Computed values

Within PET-OMat-S (machine-learned potential), a neutral Co antisite on the Cr site in Ga₃Co₄Cr in P4/mmm, no. 123 (32 atoms per supercell, pure elements as reference) is found to have an E_form of 0.20 eV.
Ni₂Zr₃Si₄ in C2/m, no. 12 was studied in PBEsol, where its lowest optical-branch frequency at the BZ center (negative for an imaginary mode) equals 106.1 cm^-1.
Within r2SCAN+rVV10, a PtFeHf₄(101) slab in P4/mcc, no. 124 (6.3 Å slab) is found to have a calculated bandgap of 0.00 eV.
Within r2SCAN+SOC, a Ga₂PdCaGe(100) slab in I4mm, no. 107 (8.2 Å slab) is found to have an E_vac − EF of 3.92 eV.